Simulation summary

SiCl$_4$ adsorbed on the clean AlN(10$\bar{1}$0) surface, coverage 1.08 per nm², reacted: split into SiCl3 (on Al and N) and Cl (on Al), 1 Si-Cl bond opened by RPBE-D3//r²SCAN+rVV10 (remark: not checked against measurements; other products may be lower) -> reactive chemisorption energy, gas-phase reference (negative = exothermic) -3.30 eV
a-InGaZnO$_4$ at a low density of 5.53 g/cm³, O atom (bonded to 1 In, 2 Ga and 1 Zn; 3.93 Å from the defect) at an O vacancy holding one H (charge -1; as H on metal; the missing O was bonded to 1 In and 2 Ga; nearest metals Ga at 1.6 Å, In at 2.3 Å, Ga at 2.6 Å, Zn at 3.5 Å and Ga at 3.5 Å) by LAK on r²SCAN geometries (remark: such values missed their lab check; a learned potential made the glass; metals trap two of the electrons, and in HSE06 such forms are almost never as stable as charge +1; includes a lasting rearrangement of the glass) -> C_Q (e²qQ/h) of ¹⁷O 3.68 MHz
reaction [TiF$_3$(H$_2$O)$_3$]⁺ + F⁻ ⇌ [TiF$_4$(H$_2$O)$_2$] + H$_2$O in aqueous solution by ωB97M-V/SMD//B3LYP-D4 with 12 explicit outer waters (remark: this method missed its lab check; the method's mean absolute error on like measurements is 1.8 log units) -> log10 of the association constant at 25 °C 7.2, Δ$_r$G° at 25 °C -41.2 kJ/mol
gaseous TeCl(NH2), name: amidochlorotellurium by ωB97X-D3(BJ) -> zero-point vibrational energy 0.745 eV, ω$_{min}$ (harmonic) 174 1/cm, largest harmonic wavenumber 3684 1/cm
H2O2 adsorbed on bare Ir(111), coverage 0.98 per nm², intact by vdW-DF2 (remark: at best metastable, as a reacted form is lower in r2SCAN+rVV10) -> closest bonding distance of adsorbate O to surface Ir 2.33 angstrom
CoSi$_2$ in Fm$\bar{3}$m, #225, random substitution of silicon by boron, 5.8 defects per 100 lattice sites, i.e. 9% of the Si sublattice by DFT (PBEsol) (remark: many defects may have changed form on relaxing) -> Fermi-level DOS per atom 0.32 states/(eV atom)
a-InZnO (In:Zn = 1:5), O atom (bonded to 1 In and 3 Zn; 3.62 Å from the defect) at interstitial H (charge +1; as a hydroxyl; nearest metals Zn at 2.5 Å, Zn at 2.5 Å, Zn at 2.6 Å, Zn at 2.7 Å and Zn at 2.8 Å) by HSE06 on r²SCAN geometries (remark: such values missed their lab check; a learned potential made the glass; includes a lasting rearrangement of the glass) -> C_Q (e²qQ/h) of ¹⁷O -1.63 MHz
hydroxylated α-cristobalite SiO$_2$(101) with 4.9 single silanols per nm², reaction O-SiH3* + N2H4 → O-SiH2(NHNH2)* + H2 (co-reactant's ligand exchange; following O-H* + SiH3(NiPr2) → O-SiH3* + HNiPr2; the grafted Si is bonded to one O of the surface), periodic surface cell, 1.63 nm² by ωB97M-V//r²SCAN+rVV10 with a CCSD(T) cluster correction (remark: not checked against measurements) -> binding energy before reaction (negative if bound) -0.86 eV, E(separated products) − E(separated reactants) -0.84 eV, ΔE$_{rxn}$ from the separated reactants to the adsorbed products, prior to desorption -0.91 eV, desorption energy of the gaseous product 0.07 eV
rutile TiO2 with 2 Sc for Ti and 1 Mo for Ti in 8 formula units, lowest arrangement found, stress-free, space group Imm2, the ideal rutile cell's axes a ≤ b by DFT (PBEsol) (remark: the same calculation in PBEsol on the r2SCAN+rVV10 structure missed its lab check) -> high-frequency dielectric constant along a 5.99, ion-clamped dielectric constant along b 5.99, optical permittivity ε$_∞$ along c 6.72
glassy Si$_2$N$_2$O, reaction Si-O + HBr → Si-Br + H-O of one molecule with one Si-O bond, at one 1.63 Å bond picked as typical, with the attacked Si bonded to 2 O and 2 N, and the leaving O to 2 Si at an angle of 135° to the bond, before the molecule comes by r²SCAN+rVV10 (remark: a learned potential made the glass) -> q$_{Bader}$(attacked Si) 3.20 e, AIM charge on the departing oxygen atom -1.64 e
CH$_3$CHCHC* → CH$_2$CHCHC* + H* on the Si-terminated Mo$_3$Si(110) surface by rev-vdW-DF2 -> r(C···H) of the scissile bond in the transition structure 1.83 angstrom, magnitude of the TS imaginary frequency with the slab atoms held fixed 643 1/cm, total net Bader charge of the adsorbed species in the TS geometry -2.32 e, ZPE difference between transition state and initial state -0.19 eV
Cu in Fm-3m, O trapped at a vacancy, vacancies in equilibrium, under 1 bar each of H2O and H2, if no compound forms by PBEsol on rescaled r²SCAN geometries (remark: not checked against measurements) -> log10 of the oxygen solubility (atoms per host atom) at 100 °C -40.5, log10 of the oxygen solubility (atoms per host atom) at 400 °C -22.8, log10 of the oxygen solubility (atoms per host atom) at 800 °C -14.4
LuTe$_3$ in Cmcm, #63, structure optimized with r2SCAN, axes chosen so that b > c > a by r²SCAN+SOC (remark: without dispersion, so weakly bound layers or chains may lie too far apart) -> (ρ₀λ)_a, constant mean free path 14.1 ×10⁻¹⁶ Ω m², ρλ along the b axis at constant λ 4990 ×10⁻¹⁶ Ω m², resistivity–mean free path product for transport along c, constant-λ approximation 14.1 ×10⁻¹⁶ Ω m², ρλ product (constant mean free path, from the direction-averaged conductivity) 21.1 ×10⁻¹⁶ Ω m²
amorphous Si$_3$N$_4$ surface with 4.3 NH$_2$ nm⁻² and 4.3 NH nm⁻², reaction N-H* + HfCl4 → N-HfCl3* + HCl at a full inhibitor layer of acetylacetone (enol) (bound by Hacac + NH2* → C5H7O2* + NH3; 3.4 per nm²), simulation cell cross-section 1.16 nm² by HSE06-D3(BJ)//r²SCAN+rVV10 (remark: not checked against measurements; an unconfirmed saddle; its edge-sharing tetrahedra may be unusually reactive; one patch of a glass that a learned potential made; the slab has a lower form) -> saddle-point energy relative to the isolated reactants 1.48 eV, activation barrier relative to the adsorbed state 2.96 eV, transition-state destabilization by the inhibitor (positive if raised), inhibited minus uninhibited surface at their respective best sites 2.97 eV
non-crystalline Ga$_2$O$_3$, Ga atom (neighbours O at 1.91, 1.94, 1.94, 2.00 and 2.08 Å; nearest metal Ga at 2.84 Å; 5.34 Å from the defect) at interstitial H (charge 0; as a hydroxyl; nearest metals Ga at 2.2 Å, Ga at 2.6 Å, Ga at 2.7 Å, Ga at 2.7 Å and Ga at 2.7 Å) by HSE06 on r²SCAN geometries (remark: not checked against measurements; a learned potential made the glass; this method's Ga and In couplings were 30 to 70% too small in two measured radicals; the isotropic part lacks core polarization; this form is never the stable one in HSE06) -> ⁶⁹Ga isotropic HFC constant 76.6 MHz, smallest-magnitude principal component of the ⁶⁹Ga HFC tensor 74.0 MHz, ⁶⁹Ga hyperfine principal value (intermediate in magnitude) 74.4 MHz, gallium-69 principal hyperfine parameter A of largest magnitude 81.3 MHz
a-GaZnO (Ga:Zn = 5:1), O atom (bonded to 3 Ga at 1.81 to 1.90 Å), quenched sample no. 1, free of defects by DFT (r2SCAN) (remark: such values missed their lab check; a learned potential made the glass) -> C_Q (e²qQ/h) of ¹⁷O 5.56 MHz, quadrupolar asymmetry 0.65